Simulation summary

I4/mmm In(101) on Im-3m Fe(110) was studied in r2SCAN+rVV10, where its interface separation energy equals 2.51 J/m^2, its d_min (film–substrate) equals 2.59 Å and its V_CPD equals -0.987 eV.
Within r2SCAN+rVV10 with HSE06 band edges, Si2CN4(100) on a CuInSe2(110) substrate is found to have a VBO (Si2CN4 − CuInSe2) of -1.40 eV and a CBO (Si2CN4 − CuInSe2) of 3.62 eV.
Within r2SCAN+rVV10 with HSE06 band edges, Fm-3m Al(110) on P-3m1 La2O2Se(0001), fit 4 (remark: this method failed a lab check: a barrier's change between two metals on one substrate) is found to have an electron Schottky barrier of 0.772 eV and a hole Schottky barrier of 2.49 eV.
Within r2SCAN+rVV10, PdCoO2(0001) on a Ni2Si(001) substrate is found to have an interface separation energy of 5.14 J/m^2, a d_min (film–substrate) of 2.26 Å and a V_CPD of -0.444 eV.
Within r2SCAN+rVV10 with HSE06 band edges, Pm-3m ZrRh3(100) on F-43m InAs(100) (remark: this method failed a lab check: a barrier's change between two metals on one substrate) is found to have an electron Schottky barrier of -0.500 eV and a hole Schottky barrier of 0.791 eV.
Within r2SCAN+rVV10 with HSE06 band edges, the TaSi2(10-10)/Bi2In4S9(001) contact (remark: this method failed a lab check: a barrier's change between two metals on one substrate) is found to have an electron Schottky barrier of 0.575 eV and a hole Schottky barrier of 1.73 eV.
the interface between Pd2Si and InAlAs2(001) was studied in r2SCAN with HSE06 band edges (remark: this method failed a lab check: a barrier's change between two contacts on one III–V crystal; this method failed a lab check: a barrier's change between two nitrides or other such compounds on Si or Ge), where its electron Schottky barrier equals 0.627 eV and its hole Schottky barrier equals 0.733 eV.
Within r2SCAN+rVV10 with HSE06 band edges, cubic PbTiO3(110) on a PdSe2(001) substrate is found to have a VBO (PbTiO3 − PdSe2) of -1.31 eV.